DFT results

| Crystal | Symmetry | Case | Method | Result |
|---|---|---|---|---|
| tetragonal CaO2Zn | P-4m2, tetragonal | +1.5% equibiaxial strain in (001), other strain components zero | RPBE+D3+U | calculated E_g (direct) 1.995 eV |
| AlBNAs | R3m | -1.5% biaxial strain in the (0001) plane | PBEsol | strain component in the direction normal to (0001) 0.460 % |
| monoclinic ordered Hf0.5Zr0.5WS4 | C2/m, monoclinic | - | r2SCAN | ⟨d⟩ from the W site to its 6 NNs 2.434 angstrom |
| monoclinic CN3Nb4 | Pm, monoclinic | biaxially strained by -0.5% in the (100) plane | PBE | average DOS within approximately ±0.2 eV of the Fermi level 0.453 states/eV per atom; energy relative to the unstrained structure 0.494 meV per atom; average in-plane normal stress (+ tensile, − compressive) -1.095 GPa |